Simulation summary

HSE06 run on stillwellite-type BaBAsO₅ (213̄0) surface, terminated by O (out of BaAsO) over O, BaAs (out of Ba₂BAs₂O), O, O (out of BO₂), O (out of BaAsO), O, BaBAs (out of Ba₂BAs₂O), BO (out of BO₂), 2 O, O, O, O, O, BO (out of BO₂) and BaAsO, from the bulk band edges finished: EA = 2.2 eV
r2SCAN+U+rVV10 run on Ni1 O8 Re2 (110) surface (C2/m), terminated by half a plane of O over half a plane of O and Re, from the bulk band edges finished: EA = 5.3 eV
HSE06 run on KC₆HO₄Cl₂·2H₂O (011) surface (P2₁/c), terminated by H (out of CHO) over O (out of CHO), H₂Cl (out of C₂H₂OCl), H, half a plane of O, C₂O (out of C₂H₂OCl), HO, CH (out of CHO), C, 2 O, HO, C₂HCl, CO (out of CHO) and KO, from the bulk band edges finished: EA = 4.1 eV
r²SCAN run on Cu1 O4 Y2 (111) surface (Cmce), terminated by 2 O over 2 Y, from the bulk band edges finished: EA = 4.3 eV
HSE06 run on Cs2 Na3 O4 Tl1 (011) surface (P2₁/c), terminated by O over Na, from the bulk band edges finished: EA = 1.0 eV
HSE06 run on CaLa2Se4 (I-42d), (101) surface, ending in half a plane of La over Se and Ca, from the bulk band edges finished: EA = 2.0 eV
r2SCAN+rVV10 run on Ag1 In1 Se1 Te1 (101) surface (I2₁2₁2₁), terminated by Ag over Se, from the bulk band edges finished: EA = 4.9 eV
r2SCAN+rVV10 run on C₈H₈BF₂LiN₂O₄ (110) surface (P2₁/m), terminated by H (out of COH) over 2 H (out of COH₃), N (out of NF), C, F, C, CH (out of CH₂), CH₂, C, BO (out of BOF) and C, from the bulk band edges finished: EA = 3.4 eV
r2SCAN+rVV10 run on Ag1 In1 Mg2 Se4 (001) surface (Cm), terminated by Mg over Se, from the bulk band edges finished: EA = 4.3 eV
HSE06 run on CaMoO4 (C2/m), (001) surface, ending in 2 O over Ca, from the bulk band edges finished: EA = 2.7 eV
HSE06 run on Ca1 F8 Sr1 Zn2 (101) surface (I4̄), terminated by CaF over F, from the bulk band edges finished: EA = 1.0 eV
HSE06 run on Ge3 Se2 Te1 (101̄0) surface (P3m1), terminated by half a plane of GeTe over GeSe, from the bulk band edges finished: EA = 4.0 eV
HSE06 run on Al2 O6 W1 (110) surface (P4₂/mnm), terminated by O (out of 3 O) over 2 O (out of 3 O) and Al₄W₂O₆, from the bulk band edges finished: EA = 5.7 eV
HSE06 run on clinopyroxene ZnSiO₃ (110) surface (C2/c), terminated by O (out of SiO₂) over SiO (out of SiO₂) and O, from the bulk band edges finished: EA = 4.4 eV
r2SCAN+rVV10 run on Ba3 Pt1 S2 (010) surface (Immm), terminated by Ba3 Pt1 S2 over Ba3 Pt1 S2, from the bulk band edges finished: EA = 2.1 eV
r2SCAN+rVV10 run on Mg1 Te3 Zn2 (010) surface (Cc), terminated by ZnTe over ZnTe, from the bulk band edges finished: EA = 3.5 eV
HSE06 run on ordered Mg₀.₅Cd₀.₅O (101̄7) surface (R3̄m), terminated by half a plane of O over Cd, from the bulk band edges finished: EA = 3.3 eV
r2SCAN+rVV10 run on MgHg3Se4 (I-42m), (101) surface, ending in half a plane of Hg over Se and Hg, from the bulk band edges finished: EA = 5.9 eV
HSE06 run on CaMgP2O7 (P-1), (101) surface, ending in 2 O over Mg, from the bulk band edges finished: EA = 1.5 eV
HSE06 run on HfGe2O6 (C2/c), (100) surface, ending in O over Ge, O and O, from the bulk band edges finished: EA = 3.5 eV
r2SCAN+U run on Mn2 O8 Sn3 (311̄) surface (C2/m), terminated by O over SnO₂, from the bulk band edges finished: EA = 4.7 eV
r2SCAN+rVV10 run on CuC₅N₂H₅I (121) surface (P1̄), terminated by I over H and 2 H, from the bulk band edges finished: EA = 4.3 eV
HSE06 run on Cu2 O1 (001) surface (I4₁/amd), terminated by Cu over O, from the bulk band edges finished: EA = 4.3 eV; vs experiment: Cu2 O1 (cuprite, Pn-3m): electron affinity 3.3 eV (approximate)
r2SCAN+rVV10 run on Cd1 Cu2 S1 Sn1 Te3 (010) surface (Cm), terminated by CdSnTeS over Cu, from the bulk band edges finished: EA = 4.8 eV
r²SCAN run on Cd1 Ge2 P4 Zn1 (110) surface (I4̄), terminated by P over ZnGe, from the bulk band edges finished: EA = 4.2 eV
r²SCAN run on O3 Rh1 Y1 (100) surface (Pnma), terminated by 2 O over Y, from the bulk band edges finished: EA = 3.7 eV
r²SCAN run on PbAl2O4 (Ama2), (100) surface, ending in half a plane of PbO over AlO, from the bulk band edges finished: EA = 2.6 eV
r²SCAN run on hexagonal Ho(OH)₃ (112̄0) surface, terminated by 2 H over O and O, from the bulk band edges (remark: 4f levels left out) finished: EA = 1.4 eV
HSE06 run on Ag3 F8 Fe1 (010) surface (P1), terminated by 2 F over 2 Ag, from the bulk band edges finished: EA = 6.4 eV
r²SCAN run on Bi2 Mg1 S4 (001) surface (C2/m), terminated by S over Bi, from the bulk band edges finished: EA = 3.5 eV
r2SCAN+U run on Co1 O6 Ti1 W1 (101̄2) surface (P3̄1c), terminated by 2 O over 2 O and TiW, from the bulk band edges finished: EA = 4.3 eV
r²SCAN run on Al1 Cr3 Mn2 Se8 (011̄2) surface (R3̄m), terminated by half a plane of Mn over 2 Se and 2 Cr, from the bulk band edges finished: EA = 5.1 eV